formula	symmetry	system	theory	remark	result
AlN(0001), with NH2 on three in four of the top Al atoms and NH3 on the rest	-	Cl atom (bonded to Al of the surface; accepting 4 H bonds from N) of reacted Si2Cl6 (split into Cl5H2NSi2 (with NH2 from the slab, with no bond to the surface) and Cl (on Al)), coverage 1.00 per nm²	r²SCAN on r²SCAN+rVV10 geometries	the slab has an unscreened polarization field; other products may be lower	ground-state q_Bader(Cl) -0.81 e; atoms-in-molecules (AIM) charge on Cl with the core vacancy present and its charge counted -0.04 e; change in adsorbate Bader electron population from the ground state to the core-hole state (overestimates electron transfer) 0.17
α-MoSi2	I4/mmm	-	r²SCAN + Boltzmann transport	this method missed its lab check	electrical resistivity due to phonon scattering at 373 K, current along a 24.7 μΩ-cm; electrical resistivity due to phonon scattering at 373 K, current along c 16.4 μΩ-cm; phonon-limited electrical resistivity at 373 K, averaged over directions 21.2 μΩ-cm
the gas-phase dissociative ionization e⁻ + AsOI → AsO⁺ + I + 2 e⁻	-	-	B2GP-PLYP-D3(BJ)//ωB97X-D3(BJ)	not checked against measurements	thermochemical threshold Eth(0 K) 10.43 eV
the Al adatom on Al/Hf-terminated CrB-type HfAl(111)	-	ideal cut, lowest-energy termination	RPBE	the same calculation in r2SCAN missed its lab check on pure metals' adatoms	migration energy along [10-1] 0.76 eV; Ea of diffusion ∥ [10-1], formation energy included, stoichiometric crystal at 300 °C 1.24 eV; Em⊥, migration barrier perpendicular to the [10-1] direction 1.05 eV; effective diffusion barrier across [10-1], formation energy plus migration barrier, stoichiometric crystal at 300 °C 1.53 eV
bare GaAs(110) surface	-	surface Ga atom (bonded to 3 As, and to Cl of the adsorbate; 0.3 Å below the adsorbate-free surface's top heavy atom) beside reacted HCl (split into Cl (on Ga) and H (on As)), areal coverage of 0.74 per square nanometer	r²SCAN ΔSCF on r²SCAN+rVV10 geometries	its lab check passed, but had no case like this; its calibration, in a metal, may not carry over; other products may be lower	BE(Ga 2p3/2) relative to E_vac of the surface prior to adsorption (single-line experimental calibration) 1121.55 eV
zinc blende AlN with Ge on 12.5% of the cation sites and compensating vacancies on 4.17% of the cation sites	-	stress-free, one quasi-random Al40Ge6N48 cell	GGA-PBEsol	not checked against measurements	unit-cell parameter a 4.388 Å
4H polytype of SiC (P6₃mc) with antimony substituted for 2.78% of its carbon atoms (1.3×10²¹ dopants per cm³)	-	neutral dopant in a periodic supercell, hexagonal site with 4 Si neighbors, undoped r2SCAN lattice parameters, 3m site symmetry, without SOC	HSE06 on r²SCAN geometries	this method missed its lab check; another form is close in energy, and other methods may prefer it	m*e,opt 0.436 m₀; bare free-carrier plasmon energy 2.06 eV
amorphous InGaZnO4 quenched at 3 K/ps	-	O atom (neighbours Ga at 1.97 Å (which has 5 O), Zn at 2.01 Å (4 O), Zn at 2.09 Å (4 O), In at 2.25 Å (5 O); 2.48 Å from the defect) at an O vacancy holding one H (charge +1; as H on metal; the missing O was bonded to 1 In, 1 Ga and 2 Zn; nearest metals Zn at 1.7 Å, Zn at 1.8 Å, Ga at 2.1 Å, In at 3.0 Å and Zn at 3.2 Å)	LAK ΔSCF on r²SCAN geometries	not checked against measurements; a learned potential made the glass; includes a lasting rearrangement of the glass; without the cell's charged background, about 0.2 eV higher per unit of positive charge	oxygen 1s core-level binding energy minus its mean value in the film without defects 0.02 eV
surface step C2H5* + O* → C2H4* + OH* on the (0001) face of cobalt	-	-	r²SCAN+rVV10//rev-vdW-DF2	not checked against measurements	surface reaction energy ΔE, each adsorbate in its own cell -0.15 eV
HfF4(100)	-	reaction Hf* + 4 F* + 2 HCOOH(g) → Hf vacancy + HfF2(HCOO)2(g) + 2 HF(g) at a top Hf atom (originally bonded to 6 F), periodic surface cell, 1.52 nm² in area	HSE06-D3(BJ)//r²SCAN+rVV10	r2SCAN+rVV10 missed its lab check on which materials etch	ΔE_overall per atom removed 3.57 eV
bare Ru(0001) surface	-	butylamine adsorbed, 1.01 nm² of surface per supercell	r²SCAN+rVV10	-	change in the cell's dipole moment on adsorption (positive if its positive end points outward) 0.73 e Å; adsorption-induced work function change -1.31 eV; shift in the adsorption energy due to zero-point vibrations 0.02 eV; entropy of adsorption in the harmonic approximation at 250 °C and 1 bar -190 J/(mol K)
the reaction SiFI3* → SiFI2* + I* on Si-terminated tetragonal WSi2(112)	-	-	r²SCAN+rVV10//rev-vdW-DF2	the same calculation in rev-vdW-DF2 missed its lab check; the saddle is mainly another motion than the bond's breaking	forward activation barrier from the adsorbed reactant 0.37 eV; transition-state energy relative to the gas-phase reactant -0.39 eV
zircon (ZrSiO4)	-	vacant silicon site (VSi), charge state -4	r²SCAN	-	O Bader charge averaged over 4 atoms located 1.8 Å from the center of the defect -1.16 e; Zr Bader charge averaged over 2 atoms located 2.7 Å from the center of the defect 2.71 e; O Bader charge averaged over 4 atoms located 3.4 Å from the center of the defect -1.49 e; Zr Bader charge averaged over 4 atoms located 3.5 Å from the center of the defect 2.66 e; O Bader charge averaged over 2 atoms located 3.6 Å from the center of the defect -1.49 e; Bader atomic charge at a single Si site (distance to defect centre: 3.6 Å) 3.19 e
the reaction RuCl* → Ru* + Cl* on Ru/Si-terminated CsCl-type RuSi(110)	-	-	RPBE//rev-vdW-DF2	this method puts whole depositions too far uphill	surface reaction energy ΔE, each adsorbate in its own cell 0.95 eV
LuRhSn	P-62m, #189	r²SCAN geometry	HSE	-	specific Sharvin conductance, (0001) plane 0.413 ×10¹⁵ S/m²; specific Sharvin conductance, (10-10) plane 0.351 ×10¹⁵ S/m²; specific Sharvin conductance, (11-20) plane 0.351 ×10¹⁵ S/m²; specific Sharvin conductance, (10-11) plane 0.430 ×10¹⁵ S/m²
dissociative electron attachment to gas-phase MoHF3 yielding MoF3⁻ + H	-	-	B2GP-PLYP-D3(BJ)//ωB97X-D3(BJ)	not checked against measurements; a ground state's spin is unsure	thermochemical threshold Eth(0 K) 1.16 eV